Computed values

Task: estimate the DFT (PBEsol) result for the (110) surface of WO2 (space group Fm-3m) (13.8 Å film).
Answer: vacuum work function 4.01 eV
When WO2 (P21/c) is measured, the work function is 4.95 eV.